{"formula": "LaCr(AsO4)2", "sg": "P-3m1", "xc": "r2SCAN+U and HSE06", "remark": "has imaginary modes", "electronic contribution to the dielectric constant": 3.39, "refraction index": 1.84, "optical anisotropy Δn": 0.020, "normal-incidence reflectivity from ε_∞": 0.088, "electronic polarisability [Å³ per formula unit]": 17.7, "highest polar LO phonon frequency [cm^-1]": 973}
{"formula": "Ag3Sc3TiS8", "sg": "R-3m, #166", "case": "holes", "xc": "HSE06 + SOC", "600 K Seebeck coefficient when doped to 1e+18 carriers per cubic centimeter [μV K⁻¹]": 677, "600 K Seebeck coefficient when doped to 1e+19 carriers per cubic centimeter [μV K⁻¹]": 480, "600 K Seebeck coefficient when doped to 1e+20 carriers per cubic centimeter [μV K⁻¹]": 291, "600 K Seebeck coefficient when doped to 1e+21 carriers per cubic centimeter [μV K⁻¹]": 121}
{"formula": "GeSe", "sg": "R-3m, #166", "case": "at a temperature of 300 K", "xc": "r2SCAN+rVV10", "Λ_median of heat-carrying phonons [nm]": 29, "median velocity of the phonons responsible for heat conduction [km s⁻¹]": 2.0, "median lifetime of heat-carrying phonons [ps]": 12}
{"formula": "alpha-FeSO4", "xc": "HSE06 hybrid DFT", "electronic contribution to the dielectric constant": 2.84, "refraction index": 1.69, "optical anisotropy Δn": 0.016, "normal-incidence reflectivity from ε_∞": 0.065, "electronic polarisability [Å³ per formula unit]": 6.34}
{"formula": "LuScO3", "sg": "P6_3/mmc, #194", "case": "holes", "xc": "r2SCAN + SOC", "(PF/τ)_max (300 K) [×10¹⁰ W/(m K² s)]": 13, "(PF/τ)_max (600 K) [×10¹⁰ W/(m K² s)]": 30, "(PF/τ)_max (900 K) [×10¹⁰ W/(m K² s)]": 37}
{"formula": "Bi4MgTe7", "sg": "P-3m1, #164", "case": "at a temperature of 300 K", "xc": "r2SCAN+rVV10", "lattice thermal conductivity along the a axis within a single 100 nm grain [W/mK]": 1.4, "κ_L ∥ b (within one 100 nm grain) [W/mK]": 1.4, "intragranular κ_lat along the c axis (grain size 100 nm) [W/mK]": 0.28}
{"formula": "Cu2BeSiTe4", "sg": "I-42m, #121", "xc": "r2SCAN+rVV10 and r2SCAN", "max. thickness-shear k² [%]": 0.6, "maximum e_31,f [C/m2]": 0.16, "maximum piezoelectric energy-harvesting figure of merit (FOM) [GPa]": 0.2}
{"formula": "TlCrP2O7", "sg": "P2_1/c, #14", "case": "at a temperature of 300 K", "xc": "r2SCAN+U", "frequency ω at which the normalized cumulative κ_L of 100 nm grains reaches 50% [cm^-1]": 114, "frequency ω at which the normalized cumulative κ_L of 100 nm grains reaches 90% [cm^-1]": 355}